With r2SCAN, we obtain for V2Pd6Cu in Fmmm a log moment slope with log volume of 1.32 and a hydrostatic bulk modulus of 177 GPa.